Relaxed structures from a DFT study of the aqueous cleavage of the Si-F bond of Si(OH)2F-F by water (helped by HF); 3 further explicit waters

They can include metastable forms and fragments. Learned potentials proposed many of the starting structures.

The products' complex (3 F, 11 H, 6 O and 1 Si atoms, singlet), relaxed in B3LYP-D4 in a continuum of water:
21
pbc="F F F"
O -0.915 0.588 0.827
Si -0.751 -0.439 2.077
O 0.32 0.183 3.131
F -2.111 -0.494 2.928
F 1.327 -2.444 -0.224
O 0.84 -0.973 -2.021
F 2.177 1.341 -1.625
O -0.495 -1.967 1.62
O -1.768 -0.277 -1.551
O 0.985 2.405 0.174
H -1.294 0.269 -0.038
H 1.218 0.397 2.838
H 1.123 -1.78 -1.035
H 1.348 -0.135 -1.913
H -0.114 -0.721 -1.934
H 0.562 3.232 -0.107
H 0.199 -2.173 0.943
H -2.391 -1.022 -1.543
H -2.175 0.395 -2.121
H 0.247 1.797 0.44
H 1.669 1.818 -0.867
